| compound | functional | remark | result |
|---|---|---|---|
| cubic Th(100)/cubic Ge(100) | r2SCAN+rVV10 | this method failed a lab check: work of separation | work of separation 2.36 J m-2 |
| Fm-3m Au(111) on R-3c LaAlO3(11-20) | r2SCAN+rVV10 | this method failed a lab check: work of separation | work of separation 0.82 J m-2 |
| bilayer CrTe2 | r2SCAN+rVV10 | this method failed a lab check: work of separation | work of separation 0.509 J m-2 |
| Ca-terminated CaTiO3(010) (orthorhombic perovskite structure) covered by Cr(110) | r2SCAN+rVV10 | this method failed a lab check: a work of adhesion's change between two substrates | work of separation 1.34 J m-2; work of adhesion (limited to the metal's work of cohesion) 1.34 J m-2; contact angle 125 ° |
| tetragonal ZrH2(101)/orthorhombic RuP2(010) | r2SCAN+rVV10 | this method failed a lab check: work of separation | work of separation 2.20 J m-2 |
| P-421c Pd4S(001) on I4/mmm Sr2ZnN2(110) | r2SCAN+rVV10 | this method failed a lab check: work of separation | work of separation 1.96 J m-2 |
| trigonal GeO2(10-10)/cubic MgAl2O4(111) | r2SCAN+rVV10 | - | work of separation 2.50 J m-2; minimum distance across the interface d_min 1.77 Å; interface dipole 3.57 eV |
| I4/mmm MoSi2(001) on Pmn21 Cu2HgSiS4(110) | r2SCAN+rVV10 | this method failed a lab check: work of separation | work of separation 1.09 J m-2 |
| trigonal Pr2O2Se(0001)/tetragonal PbBrF(001) | r2SCAN+rVV10 | - | work of separation 0.29 J m-2; minimum distance across the interface d_min 3.18 Å; interface dipole -0.06 eV |
| cubic TiRu(100)/cubic NdS(100) | r2SCAN+rVV10 | - | work of separation 2.35 J m-2; minimum distance across the interface d_min 2.40 Å; contact potential difference (CPD) 1.65 eV |
| cubic TmIn3(100)/hexagonal Ti(10-10) | r2SCAN+rVV10 | - | work of separation 2.90 J m-2; minimum distance across the interface d_min 2.72 Å; contact potential difference (CPD) 0.31 eV |
| hexagonal Tm(10-10)/cubic YNi2(100) | r2SCAN+rVV10 | - | work of separation 3.07 J m-2; minimum distance across the interface d_min 2.40 Å; contact potential difference (CPD) -0.42 eV |
| tetragonal TiGa3(112)/monoclinic BiO2(100) | r2SCAN+rVV10 | this method failed a lab check: work of separation | work of separation 2.03 J m-2 |
| orthorhombic K2Se3(110)/tetragonal PbTiO3(100) | r2SCAN+rVV10 | - | work of separation 0.51 J m-2; minimum distance across the interface d_min 2.63 Å; interface dipole -0.41 eV |
| cubic HoRh(110)/cubic Ca(110) | r2SCAN+rVV10 | - | work of separation 1.65 J m-2; minimum distance across the interface d_min 2.95 Å; contact potential difference (CPD) 0.82 eV |
| Li2SiO3(100) (lithium metasilicate structure) covered by Ni(111) | r2SCAN+rVV10 | this method failed a lab check: a work of adhesion's change between two substrates | work of separation 0.63 J m-2; work of adhesion (limited to the metal's work of cohesion) 0.63 J m-2; contact angle 138 ° |
| triclinic HfZrO4(110) [baddeleyite (110)]/tetragonal MgF2(101) | r2SCAN+rVV10 | - | work of separation 0.85 J m-2; minimum distance across the interface d_min 2.10 Å; interface dipole -0.97 eV |
| cubic Fe(100)/tetragonal InGaSb2(001) [zincblende (100)] | r2SCAN+rVV10 | this method failed a lab check: work of separation | work of separation 1.99 J m-2 |
| Fd-3m Si(110) on F-43m ZnSe(110) | r2SCAN+rVV10 | - | work of separation 1.82 J m-2; minimum distance across the interface d_min 2.36 Å; interface dipole 0.34 eV |
| InSe(0001) [P6_3/mmc]/cubic InP(111)B | r2SCAN+rVV10 | - | work of separation 0.35 J m-2; minimum distance across the interface d_min 2.68 Å; interface dipole -0.27 eV |
| tetragonal CuAlTe2(001)/cubic CdSe(100), lattice match 2 | r2SCAN+rVV10 | - | work of separation 1.75 J m-2; closest atomic contact across the interface 2.43 Å; interface dipole -0.19 eV |
| cubic SrMg(110)/cubic LuRh2(110) | r2SCAN+rVV10 | - | work of separation 2.64 J m-2; minimum distance across the interface d_min 2.59 Å; contact potential difference (CPD) -1.45 eV |
| tetragonal BaTe3(001)/orthorhombic FeP2(101) | r2SCAN+rVV10 | - | work of separation 1.05 J m-2; minimum distance across the interface d_min 2.56 Å; interface dipole 0.19 eV |
| Nb(110) on O-ended PtCoO2(01−11) (delafossite structure) | r2SCAN+rVV10 | this method failed its lab check | work of separation 4.29 J m-2; work of adhesion (limited to the metal's work of cohesion) 4.29 J m-2; contact angle 43 ° |